rutile vanadium dioxide (P4_2/mnm), at 10 gigapascals by WC -> calculated band gap 0.0 eV; vs experiment: VO2 (phase not stated) at ambient pressure: band gap 0.67 eV (semiconducting state, below transition)
Al4 As2 P1 Sb1 (P-42m), +2.4% [110] uniaxial strain, lateral dimensions fixed by HSE06 -> calculated minimum direct energy gap 1.235 eV
Heusler ScCo2Sn by HISS -> calculated band gap 0.0 eV
Au1 In1 Ni1 Pd1 (P-1) by r2SCAN -> a 3.787 Å, lattice constant b 4.009 Å, unit cell dimension c 4.097 Å, mass per unit volume 12.73 g/cm³, mean distance to the closest neighbouring atom 2.757 Å, avg. distance from Au to its 12 NNs 2.804 Å
chalcostibite copper antimony disulfide (Pnma) by r2SCAN0 -> calculated band gap 2.4 eV; vs experiment: band gap 1.5 eV
H4 K1 Rb2 Tl1 (Cmmm) by r2SCAN -> lowest Γ-point phonon frequency excluding acoustic modes (imaginary reported as negative) -233.5 cm⁻¹
GeAsSe (Pnna), +1.5% biaxial strain in the (001) plane by r2SCAN+D3(BJ) (remark: without LO-TO splitting) -> highest optical phonon frequency at Γ 317 cm⁻¹
Sc2LiGa (I4/mmm) by r2SCAN+rVV10 -> calculated band gap 0.0 eV
Cs1 F6 Rb2 Rh1 (Fm-3m) by r2SCAN -> V/N 21 Å3/atom
C1 Mo2 Si2 Sr1 (P4/mmm) by r2SCAN -> phonon-limited basal-plane resistivity at 300 K 30.53 uOhm cm, phonon contribution to the c-axis resistivity at 300 K 103.9 uOhm cm, electron-phonon coupling parameter 0.459, mean free path of electrons at 300 K 5.007 nm
SnSi3 (R3m) by GW (G0W0 from HSE06) -> calculated minimum direct energy gap 1.147 eV
RbCdYBr6 (P312) by r2SCAN-L (remark: doubtful) -> hole effective mass m_h* harmonically averaged over directions 3.371 m_e
Br2 Cd1 La2 O4 Pb1 (Amm2) by MACE-MPA-0 (machine-learned potential) -> E_form -2.3 eV atom⁻¹
In1 S6 Sc3 (R3) by LDA -> lowest Γ-point phonon frequency excluding acoustic modes (imaginary reported as negative) 86.59 cm⁻¹
La2 Ni1 P2 (I4/mmm), under biaxial strain of +3% in the (100) plane by CHGNet 0.3.0 (machine-learned potential) -> strain energy 15.28 meV per atom, half-trace of the in-plane stress tensor (compression negative) 3.086 GPa
Co6ZnGaGe4 (P6/mmm) by HSE12s (remark: doubtful: the cell isn't fully relaxed) -> calculated band gap 0.0 eV